DFT results

r²SCAN predicts that BaAuZn (space group Immm) has a maximum ρλ over the transport axes of 20.7 ×10⁻¹⁶ Ω m².